DFT results

* ScNbSi2 (space group Pmc2_1, #26): PET-OMAD-S (machine-learned potential) lowest optical phonon at the zone centre (negative if imaginary) 139.2 cm⁻¹